| crystal | space group | theory | remark | mean electron mass [electron masses] |
|---|---|---|---|---|
| monoclinic Ba2SrMgTe4 | P2/m | DFT-LDA | doubtful | 0.19 |
| Sr2Sc2O5 | P4/mmm | DFT (r2SCAN) | - | 0.76 |